Task: estimate the LAK result for GaAl3As3Sb (space group Amm2).
Answer: hole mass (harmonic mean over directions) 0.234 m_e